Simulation summary

| Compound | Case | Method | Remark | Result |
|---|---|---|---|---|
| ferromagnetic Ni(111) slab with one Al-for-Ni substitution 4.0 Å below the surface | - | r2SCAN+rVV10 on rescaled rev-vdW-DF2 geometries | the same calculation in rev-vdW-DF2 missed its lab check on pure metals | substitution energy (Al taken from solid Al, Ni returned to ferromagnetic solid Ni) -1.44 eV |
| Al-terminated Al3Ti(110) slab with F substituted at one Al site 4.0 Å below the surface | - | BEEF-vdW on rescaled rev-vdW-DF2 geometries | the same calculation in rev-vdW-DF2 missed its lab check on pure metals | substitution energy (F taken from gaseous HF minus ½ H2, Al returned to solid Al) 1.74 eV |
| one Ni atom replacing one Si atom 2.5 Å under the Si-terminated (112) face of MoSi2 in its tetragonal form | - | r2SCAN+rVV10 on rescaled rev-vdW-DF2 geometries | the same calculation in rev-vdW-DF2 missed its lab check on pure metals | substitution energy (Ni taken from ferromagnetic solid Ni, Si returned to solid Si) 1.29 eV; segregation energy (from the like site 4.4 Å deep, negative if this site is favored) -0.60 eV |
| substitutional carbon impurity on a host site 0.7 Å below the stepped (211) face of iridium | off-site relaxation of C | r2SCAN+rVV10 on rescaled rev-vdW-DF2 geometries | the same calculation in rev-vdW-DF2 missed its lab check on pure metals; metastable, as a structure with a displaced host atom lies over 1 eV lower | substitution energy (C taken from gaseous CH4 minus 2 H2, Ir returned to solid Ir) 3.59 eV; segregation energy (from the like site 4.6 Å deep, negative if this site is favored) -0.87 eV |
| Al in place of one Ru atom 3.9 Å below the stepped Ru(10-15) surface | - | RPBE on rescaled rev-vdW-DF2 geometries | the same calculation in rev-vdW-DF2 missed its lab check on pure metals | substitution energy (Al taken from solid Al, Ru returned to solid Ru) -0.78 eV |
| Ge in place of one Cu atom in the top plane of the Cu(100) surface | - | r2SCAN+rVV10 on rescaled rev-vdW-DF2 geometries | the same calculation in rev-vdW-DF2 missed its lab check on pure metals | substitution energy (Ge taken from solid Ge, Cu returned to solid Cu) -0.70 eV; segregation energy (from the like site 5.4 Å deep, negative if this site is favored) -0.66 eV |
| single B-for-Si substitution in the terminating Co/Si plane of CoSi2(110) | - | r2SCAN+rVV10 on rescaled rev-vdW-DF2 geometries | the same calculation in rev-vdW-DF2 missed its lab check on pure metals | substitution energy (B taken from gaseous BH3 minus 3/2 H2, Si returned to solid Si) 0.18 eV; segregation energy (from the like site 3.8 Å deep, negative if this site is favored) -0.31 eV |
| substitutional Si at the Ni site 3.8 Å below the surface of Si-terminated NiSi2(111) | - | RPBE on rescaled rev-vdW-DF2 geometries | the same calculation in rev-vdW-DF2 missed its lab check on pure metals | substitution energy (Si taken from solid Si, Ni returned to ferromagnetic solid Ni) 2.81 eV |
| Al3Sc(111) slab with one Ge atom substituted at the Sc site 4.9 Å below its Al/Sc-terminated surface | - | RPBE on rescaled rev-vdW-DF2 geometries | the same calculation in rev-vdW-DF2 missed its lab check on pure metals | substitution energy (Ge taken from solid Ge, Sc returned to solid Sc) 2.83 eV |
| stepped Mo(321) with one top-plane Mo atom replaced by Ru | - | BEEF-vdW on rescaled rev-vdW-DF2 geometries | the same calculation in rev-vdW-DF2 missed its lab check on pure metals | substitution energy (Ru taken from solid Ru, Mo returned to solid Mo) -0.30 eV; segregation energy (from the like site 4.0 Å deep, negative if this site is favored) -0.80 eV |
| Zn in place of one Rh atom 3.7 Å below the Rh(100) surface | - | r2SCAN+rVV10 on rescaled rev-vdW-DF2 geometries | the same calculation in rev-vdW-DF2 missed its lab check on pure metals | substitution energy (Zn taken from solid Zn, Rh returned to solid Rh) -0.43 eV |
| substitutional Pt at the Nb site 4.1 Å below the Si-terminated NbSi2(10-12) surface | - | rev-vdW-DF2 | this method missed its lab check on pure metals | substitution energy (Pt taken from solid Pt, Nb returned to solid Nb) 1.48 eV |
| substitutional Nb at the Ru site 4.3 Å below the Al-terminated RuAl(100) surface | - | r2SCAN+rVV10 on rescaled rev-vdW-DF2 geometries | the same calculation in rev-vdW-DF2 missed its lab check on pure metals | substitution energy (Nb taken from solid Nb, Ru returned to solid Ru) 0.45 eV |
| Br in place of one Si atom in the top plane of the Si-terminated tetragonal WSi2(112) surface | Br relaxes off the site | r2SCAN+rVV10 on rescaled rev-vdW-DF2 geometries | the same calculation in rev-vdW-DF2 missed its lab check on pure metals | substitution energy (Br taken from gaseous HBr minus ½ H2, Si returned to solid Si) -0.63 eV; segregation energy (from the like site 4.4 Å deep, negative if this site is favored) -5.07 eV |
| single Ag-for-Si substitution in the terminating Co/Si plane of CoSi(100) | - | BEEF-vdW on rescaled rev-vdW-DF2 geometries | the same calculation in rev-vdW-DF2 missed its lab check on pure metals; the clean slab may be magnetic | substitution energy (Ag taken from solid Ag, Si returned to solid Si) 1.74 eV |
| substitutional Rh on the W site in amorphous W39Si23N38 | arithmetic mean over sites | PBEsol on r2SCAN geometries | not checked against measurements; a learned potential made the glass | substitution energy (against bulk Rh and bulk W) -0.40 eV |